Computed values

At the r2SCAN level, Rb3LiZn2F9 (P-3m1) shows an electrons per atom (filled shells, Rb 4p) of 6.0, a band centre from the Fermi level (filled shells, Rb 4p) of -6.85 eV, an electrons per atom (filled shells, Zn 3d) of 9.8, a band centre from the Fermi level (filled shells, Zn 3d) of -4.01 eV, an electrons per atom (filled shells, F 2p) of 5.7 and a band centre from the Fermi level (filled shells, F 2p) of -1.73 eV.
At the r2SCAN level, Ca2IrZn3 (R-3m) shows an electrons per atom (filled shells, Ir 5d) of 8.6, a band centre from the Fermi level (filled shells, Ir 5d) of -2.48 eV, an electrons per atom (filled shells, Zn 3d) of 10 and a band centre from the Fermi level (filled shells, Zn 3d) of -7.48 eV.
At the r²SCAN+rVV10 level, Rb$_{2}$Tm$_{2}$NpS$_{6}$ (C2/m) shows an electrons per atom (filled shells, Rb 4p) of 6.0, a band centre from the valence band top (filled shells, Rb 4p) of -10.41 eV, an electrons per atom (filled shells, Tm 5d) of 1.8, an electrons per atom (filled shells, Np 6d) of 2.3, an electrons per atom (filled shells, Np 5f) of 3.9 and a band centre from the valence band top (filled shells, Np 5f) of -0.52 eV.
At the r2SCAN level, Bi$_{2}$Pd$_{3}$RhO$_{8}$ (P$\bar{1}$) shows an electrons per atom (filled shells, Rh 4d) of 7.2, a band centre from the Fermi level (filled shells, Rh 4d) of -2.51 eV, an electrons per atom (filled shells, O 2p) of 4.9 and a band centre from the Fermi level (filled shells, O 2p) of -4.20 eV.
According to r2SCAN, RbMgAlH6 (Imma) has an electrons per atom (filled shells, Rb 4p) of 6.0, a band centre from the valence band top (filled shells, Rb 4p) of -10.69 eV, an electrons per atom (filled shells, Al 3p) of 2.0, a band centre from the valence band top (filled shells, Al 3p) of -3.41 eV, an electrons per atom (filled shells, H 1s) of 1.4 and a band centre from the valence band top (filled shells, H 1s) of -2.55 eV.
At the r2SCAN level, Ca$_{2}$Mn$_{2}$Zn$_{15}$ (R$\bar{3}$m) shows an electrons per atom (filled shells, Mn 3d) of 5.7, a band centre from the Fermi level (filled shells, Mn 3d) of -3.44 eV, an electrons per atom (filled shells, Zn 3d) of 10 and a band centre from the Fermi level (filled shells, Zn 3d) of -7.72 eV.
According to r2SCAN, LaScPt$_{2}$Zn$_{2}$ (P$\bar{3}$m1) has an electrons per atom (filled shells, La 5d) of 2.3, a band centre from the Fermi level (filled shells, La 5d) of -2.38 eV, an electrons per atom (filled shells, La 4f) of 0.2, a band centre from the Fermi level (filled shells, La 4f) of -1.84 eV, an electrons per atom (filled shells, Sc 3d) of 1.9 and a band centre from the Fermi level (filled shells, Sc 3d) of -2.49 eV.
According to r²SCAN+U+rVV10, WSe$_{6}$ICl$_{6}$ (P$\bar{1}$) has an electrons per atom (filled shells, W 5d) of 4.1, an electrons per atom (filled shells, Se 4p) of 3.9, a band centre from the valence band top (filled shells, Se 4p) of -2.95 eV, an electrons per atom (filled shells, I 5p) of 4.9, a band centre from the valence band top (filled shells, I 5p) of -1.81 eV and an electrons per atom (filled shells, Cl 3p) of 5.4.
According to r2SCAN, SrRhPtGa$_{2}$ (P4/nmm) has an electrons per atom (filled shells, Rh 4d) of 8.5, a band centre from the Fermi level (filled shells, Rh 4d) of -2.21 eV, an electrons per atom (filled shells, Pt 5d) of 9.1, a band centre from the Fermi level (filled shells, Pt 5d) of -3.52 eV, an electrons per atom (filled shells, Ga 4s) of 1.3 and a band centre from the Fermi level (filled shells, Ga 4s) of -6.61 eV.
According to r2SCAN, TiCo$_{4}$Ge$_{6}$ (I$\bar{4}$2m) has an electrons per atom (filled shells, Ge 4p) of 2.8 and a band centre from the Fermi level (filled shells, Ge 4p) of -4.24 eV.
According to r2SCAN, Zr$_{3}$InC (Cmcm) has an electrons per atom (filled shells, Zr 4d) of 2.9, a band centre from the Fermi level (filled shells, Zr 4d) of -1.94 eV, an electrons per atom (filled shells, In 5s) of 1.2, a band centre from the Fermi level (filled shells, In 5s) of -5.90 eV, an electrons per atom (filled shells, In 5p) of 2.5 and a band centre from the Fermi level (filled shells, In 5p) of -1.96 eV.
According to r2SCAN, Y2InGa2 (P4/mbm) has an electrons per atom (filled shells, Ga 4s) of 1.1, a band centre from the Fermi level (filled shells, Ga 4s) of -6.49 eV, an electrons per atom (filled shells, Ga 4p) of 2.3 and a band centre from the Fermi level (filled shells, Ga 4p) of -2.33 eV.
According to r2SCAN, Y$_{3}$RhIn$_{5}$ (P$\bar{6}$2m) has an electrons per atom (filled shells, Y 4d) of 2.0, a band centre from the Fermi level (filled shells, Y 4d) of -1.88 eV, an electrons per atom (filled shells, Rh 4d) of 8.4, a band centre from the Fermi level (filled shells, Rh 4d) of -2.12 eV, an electrons per atom (filled shells, In 5s) of 1.0 and a band centre from the Fermi level (filled shells, In 5s) of -6.04 eV.
At the r²SCAN+rVV10 level, Nb4P2S21 (C2) shows an electrons per atom (filled shells, Nb 4d) of 4.0, a band centre from the valence band top (filled shells, Nb 4d) of -3.12 eV, an electrons per atom (filled shells, P 3p) of 2.8, an electrons per atom (filled shells, S 3p) of 4.3 and a band centre from the valence band top (filled shells, S 3p) of -3.72 eV.
According to r²SCAN+U, K$_{2}$VBr$_{2}$F$_{4}$ (Fmmm) has an electrons per atom (filled shells, K 3p) of 6.0, a band centre from the valence band top (filled shells, K 3p) of -11.57 eV, an electrons per atom (filled shells, V 3d) of 2.8, a band centre from the valence band top (filled shells, V 3d) of -3.45 eV, an electrons per atom (filled shells, Br 4p) of 5.5 and a band centre from the valence band top (filled shells, Br 4p) of -1.21 eV.
According to r²SCAN+rVV10, CH$_{4}$LiO$_{3}$P (P2$_{1}$/c) has an electrons per atom (filled shells, O 2p) of 5.1 and a band centre from the valence band top (filled shells, O 2p) of -2.28 eV.